Simulation summary

PBE0-D3(BJ)//ωB97X-D3(BJ) run on the gas-phase dissociation OsCl3 → OsCl2 + Cl (remark: not checked against measurements) finished: bond dissociation energy at 0 K = 3.25 eV
ωB97M-V//ωB97X-D3(BJ) run on gas-phase dissociation Si(NH2)(NMe2) → Si(NH2) + NMe2 (remark: not checked against measurements) finished: bond dissociation energy at 0 K = 3.78 eV
CCSD(T)//ωB97X-D3(BJ) run on the gas-phase dissociation ZnMe2(PH3) → ZnMe2 + PH3 (remark: not checked against measurements) finished: bond dissociation energy at 0 K = 0.06 eV
B2GP-PLYP-D3(BJ)//ωB97X-D3(BJ) run on the gas-phase dissociation GaCl2(NC4H8) → GaCl2 + NC4H8, ligand: pyrrolidino (remark: not checked against measurements) finished: bond dissociation energy at 0 K = 3.20 eV
CCSD(T)//ωB97X-D3(BJ) run on the gas-phase dissociation SiBr3I → SiBr3 + I (remark: not checked against measurements) finished: bond dissociation energy at 0 K = 2.92 eV
B2GP-PLYP-D3(BJ)//ωB97X-D3(BJ) run on the gas-phase dissociation Te(OMe)2 → Te(OMe) + OCH3 (remark: not checked against measurements) finished: bond dissociation energy at 0 K = 2.36 eV
PBE0-D3(BJ)//ωB97X-D3(BJ) run on the gas-phase dissociation TaF5(PMe3) → TaF5 + PMe3 (remark: not checked against measurements) finished: bond dissociation energy at 0 K = 1.29 eV
PBE0-D3(BJ)//ωB97X-D3(BJ) run on the gas-phase dissociation TiCl3(OPh) → TiCl2(OPh) + Cl (remark: not checked against measurements) finished: bond dissociation energy at 0 K = 3.92 eV